AlB4N3As2 (Cm)
functional: r2SCAN+rVV10
remark: doubtful: it includes the strain energy of another functional's geometry
energy of formation: -0.40 eV per atom

LaYNb2O8 (C2)
functional: MACE-MPA-0 (machine-learned potential)
energy of formation: -3.27 eV per atom

WS3 (P4/nmm)
functional: DFT-PBEsol
energy of formation: -0.08 eV per atom

Co6FeMn (P4/mmm)
functional: DFT-PBEsol
remark: doubtful: it includes the strain energy of another functional's geometry
energy of formation: 0.09 eV per atom

Co6ZrGe3Si3 (P-6m2)
functional: DFT-r2SCAN
energy of formation: -0.30 eV per atom

BeKSb (P6_3mc)
functional: PET-OMat-S (machine-learned potential)
energy of formation: -0.13 eV per atom

Sr2GeReO6 (P-3m1)
functional: DFT-PBEsol
remark: not the ground state
energy of formation: -2.00 eV per atom

Cu3Ag2Au (Fmm2)
functional: MACE-MPA-0 (machine-learned potential)
energy of formation: 0.23 eV per atom

ordered In0.25Ga0.75S (P3m1)
functional: PBE+D3(BJ)
energy of formation: -0.67 eV per atom

NbCrNaS4 (P2/m)
functional: DFT-PBEsol
remark: doubtful: it includes the strain energy of another functional's geometry
energy of formation: -0.99 eV per atom

Ni3Cu3Sn2 (Pm)
functional: DFT-r2SCAN
remark: doubtful: it includes the strain energy of another functional's geometry
energy of formation: -0.05 eV per atom

ordered Al1.5Ga0.5O3 (R3)
functional: DFT (LDA)
energy of formation: -3.18 eV per atom